With DD-PBE0 on HSE06 geometries, we obtain for a defect pair of Y replacing Zr and Ta replacing Zr in monoclinic ZrO2 (space group #14) (charge +1, spin 1/2, about C1 symmetry, nucleus: Zr with 7 O at 2.03 to 2.34 Å, 2.17 Å from the atom with the most spin) (remark: the isotropic part is numerically unsure by about 3 MHz; the isotropic part lacks core polarization) an isotropic component of the ⁹¹Zr hyperfine tensor of 9.97 MHz.